Calculated properties

Task: estimate the r²SCAN on r²SCAN+rVV10 geometries result for a surface Co atom (bonded to H and 9 Co; level with the adsorbate-free surface's top heavy atom; one of 4 alike) beside reacted SiH3(NiPr2) (split into C6H15NSi (on Co) and 2 × H (on Co)) on bare Co(0001) (coverage 1.19 per nm²) (remark: other products may be lower).
Answer: ground-state QTAIM charge of Co 0.06 e, Co Bader charge (core-hole state, incl. hole charge) -0.06 e, spin magnetic moment localised on the cobalt site in the ground state (GS) 1.82 Bohr magnetons and on-site spin magnetic moment μs of Co (XPS final state, with core hole) 0.49 Bohr magnetons

Task: estimate the r²SCAN on r²SCAN+rVV10 geometries result for a surface Co atom (bonded to 7 Si, and to Si of the adsorbate; 0.4 Å below the adsorbate-free surface's top heavy atom) beside reacted SiH(NMe2)3 (split into C6H18N3Si (on Co and Si) and H (on Co)) on clean Si-Co-Si trilayer-terminated CoSi₂(111) (coverage 0.91 per nm²) (remark: other products may be lower).
Answer: ground-state QTAIM charge of Co -1.25 e and Co Bader charge (core-hole state, incl. hole charge) -0.93 e